Simulation summary

Crystal  Symmetry  Case  Method  Strain normal to the (0001) plane [%]
MoSeS  P-6m2  -0.75% biaxial strain in the (0001) plane  PBE+D3(BJ)  0.286
Ti3WC4  R-3m, no. 166  biaxially strained by +2% in the (0001) plane  GGA-PBEsol  -1.260
NbTaS2Se2  P3m1  -1.5% biaxial strain in the (0001) plane  PBE+D3(BJ)  0.528
CuPt-ordered InGaAs2  R3m  -1% biaxial strain in the (0001) plane  GGA-PBE  0.495
Sn3TiS7Te  R3m, no. 160  biaxially strained by -1.5% in the (0001) plane  GGA-PBE  0.903
TiHfS4  P-3m1, no. 164  biaxially strained by -1% in the (0001) plane  PBE+D3(BJ)  0.356
Cd2PI  R3m, no. 160  biaxially strained by -0.75% in the (0001) plane  GGA-PBEsol  0.479
MoWS4  P-6m2, no. 187  biaxially strained by +0.75% in the (0001) plane  PBE+D3(BJ)  -0.242
Fe2BiTiO6  R3, no. 146  biaxially strained by -1% in the (0001) plane  GGA-PBEsol  1.317
Hf5CN4  R-3m, no. 166  biaxially strained by -1.6% in the (0001) plane  GGA-PBE  1.267
Zn2HgCdS4  P3m1, no. 156  biaxially strained by +1% in the (0001) plane  r²SCAN  -0.700
In4Se3S  P3m1, no. 156  biaxially strained by -2% in the (0001) plane  PBE+D3(BJ)  1.510